Computed values

When an arsenic dopant on a germanium site in ThRu<sub>2</sub>Ge<sub>2</sub> (I4/mmm) (1-in-10 replacement) is calculated with r2SCAN, the substitution energy is -0.33 eV. We ran PBE on the (11-20) surface of Ga3Al2As5 (R3m) (8.1 Å film) and found that its electron affinity (EA) is 4.03 eV. When a (110) slab of 3C-carborundum (d<sub>slab</sub> = 6.2 Å, hydrogen termination) is calculated with HSE06@PBE, the electron affinity (EA) is 2.32 eV. When a neutral Li vacancy (site 2 of 2) in Li2TaNbO6 (R3) (40-atom cell) is calculated with BLYP, the total spin magnetic moment of the cell is 1 μ_B and the highest spin magnetic moment among all atomic sites is 0.133 μ_B.